First-principles data

According to r2SCAN+rVV10 with HSE06 band edges, Va_{S} in Sr3TeS2 (space group Immm, no. 71) (remark: further charges may be stable) has a photoluminescence linewidth at room temperature for recombination of a conduction-band electron with the defect in charge state +2 of 0.39 eV.
According to r2SCAN with HSE06 band edges, O vacancy in Tb3ONSe2 (space group C2/m) (remark: further charges may be stable) has a full width at half maximum of the emission band at room temperature for hole capture at charge +1 of 0.48 eV.
At the r2SCAN with HSE06 band edges level, Al_{Si} in Mg3Al2Si3O12 garnet (remark: further charges may be stable) shows a photoluminescence linewidth at room temperature for recombination of a conduction-band electron with the defect in charge state 0 of 0.88 eV.
According to hybrid DFT (HSE06), Zr_{i} in t-ZrO2 (remark: further charges may be stable) has a full width at half maximum of the emission band at room temperature for hole capture at charge +3 of 0.58 eV.
At the r2SCAN with HSE06 band edges level, Va_{Zr} in ordered Hf0.875Zr0.125O2 (space group P-1, no. 2) (remark: further charges may be stable) shows a photoluminescence linewidth at room temperature for recombination of a conduction-band electron with the defect in charge state -3 of 0.77 eV.
At the r2SCAN+rVV10 with HSE06 band edges level, Va_{O} in Sn(IO3)4 (space group P-1, no. 2) (2i site at (0.27, 0.14, 0.55)) (remark: further charges may be stable) shows a photoluminescence linewidth at room temperature for recombination of a conduction-band electron with the defect in charge state +2 of 0.65 eV.
According to r2SCAN with HSE06 band edges, Bi on Sr's site in SrBi6O4(PO4)4 (space group P-1) has a full width at half maximum of the emission band at room temperature for hole capture at charge 0 of 0.70 eV.
At the r2SCAN+rVV10 with HSE06 band edges level, Ta on Zn's site in ZnTe (space group F-43m) shows a full width at half maximum of the emission band at room temperature for hole capture at charge 0 of 0.26 eV.
According to r2SCAN with HSE06 band edges, O_{P} in Ag2Cd3P10 (space group R3m, no. 160) (at (0.18, 0.82, 0.24) on the 9b Wyckoff position) (remark: further charges may be stable) has a full width at half maximum of the emission band at room temperature for hole capture at charge -1 of 0.27 eV.
According to r2SCAN with HSE06 band edges, interstitial F in elpasolite Cs2NaScF6 (space group Fm-3m) has a photoluminescence linewidth at room temperature for recombination of a conduction-band electron with the defect in charge state 0 of 0.87 eV.
At the r2SCAN with HSE06 band edges level, Li_{Mg} in Mg2HgS3 (space group Fdd2, no. 43) (at (0.0, 0.17, 0.5) on the 16b Wyckoff position) shows a photoluminescence linewidth at room temperature for recombination of a conduction-band electron with the defect in charge state 0 of 0.48 eV.
At the r2SCAN+rVV10 with HSE06 band edges level, Se_{Cl} in Cs5Nb2S4Cl9 (space group Immm, no. 71) (at fractional coordinates (0, 0.25, 0.13), position 8l) (remark: further charges may be stable) shows a photoluminescence linewidth at room temperature for recombination of a conduction-band electron with the defect in charge state 0 of 0.40 eV.
At the r2SCAN+rVV10 with HSE06 band edges level, Br on Se's site in δ-GaSe (space group P63mc) (site 2a at 0 0 0.36) shows a full width at half maximum of the emission band at room temperature for hole capture at charge 0 of 0.45 eV.
At the r2SCAN with HSE06 band edges level, Sb_{Mo} in Mo2O4(P2O7) (space group Pnma, no. 62) (Wyckoff site 4c, atomic coordinates -0.0, 0.25, 0.22) shows a full width at half maximum of the emission band at room temperature for hole capture at charge -1 of 0.73 eV.
According to r2SCAN+rVV10 with HSE06 band edges, Te_{i} in Zn3BeTe4 (space group I-42m, no. 121) (remark: further charges may be stable) has a full width at half maximum of the emission band at room temperature for hole capture at charge -2 of 0.50 eV.
At the r2SCAN with HSE06 band edges level, Va_{N} in orthorhombic Ta3N5 (8f site at (0, 0.05, 0.12)) (remark: further charges may be stable) shows a full width at half maximum of the emission band at room temperature for hole capture at charge +1 of 0.43 eV.